{"compound": "monoclinic AuAgBiSe3", "space_group": "No. 11", "system": "neutral Ag vacancy, 24-atom supercell, referenced to the pure elements", "method": "MACE-MPA-0 (machine-learned potential)", "remark": "doubtful: the cells may differ in a second way, such as a distortion that only some of them made, so their differences needn't come from the stated change", "defect formation enthalpy ΔHf [eV]": 0.60}
{"compound": "trigonal Y3Cu2In3", "space_group": "No. 157", "method": "HSE", "average DOS within approximately ±0.4 eV of the Fermi level [states/eV per atom]": 0.523}
{"compound": "hexagonal Ti5Sn3O", "space_group": "No. 193", "system": "neutral Sn-on-Ti antisite defect (8-fold site), calculated in a cell of 36 atoms", "method": "PBEsol+DMFT", "largest long-lived d-shell local moment in the paramagnetic state [Bohr magnetons]": 0.228, "largest instantaneous d-shell magnetic moment [Bohr magnetons]": 1.697}
{"compound": "tetragonal CoPtCu(100)", "space_group": "No. 107", "system": "10.6 Å thick", "method": "GGA-PBEsol", "⟨dNN⟩ [angstrom]": 2.420, "film thickness t from the outermost nuclear positions [angstrom]": 9.329, "shortest interatomic distance [angstrom]": 2.241}
{"compound": "1T-PtSe2", "space_group": "No. 164", "system": "Be replacing Pt, substituted fraction x = 1/9", "method": "rVV10", "substitution energy [eV]": 0.67}
{"compound": "CaPtAl2", "space_group": "R3m", "system": "Na substituting for Ca, 1 in 8", "method": "vdW-DF3-opt2", "remark": "doubtful", "average DOS within approximately ±0.4 eV of the Fermi level [states/eV per atom]": 0.403}
{"compound": "Ni3GaTe2", "system": "2D sheet", "method": "GGA-PBEsol", "average DOS within approximately ±0.4 eV of the Fermi level [states/eV per atom]": 0.611}
{"compound": "monoclinic WSnS2Te2", "space_group": "No. 8", "method": "rVV10", "average DOS within approximately ±0.2 eV of the Fermi level [states/eV per atom]": 0.433, "GH [GPa]": 7.40, "Young's modulus (Voigt–Reuss–Hill average) [GPa]": 20.25, "VRH Poisson's ratio": 0.369}